## O-covered Cu(110) at a coverage of 2.8 O atoms/nm², starting from the clean surface, simulation cell with a 0.72 nm² cross-section parallel to the surface
r2SCAN+rVV10 results
remark: a rebuilt layer, which a real surface needn't reach; from a provisional projection
mean ICOHP of the intact back bonds to Cu before the modification (surface Cu bonded to 1 O of the added atoms): -0.93 eV
mean ICOHP of the intact back bonds to Cu after the modification (surface Cu bonded to 1 O of the added atoms): -0.83 eV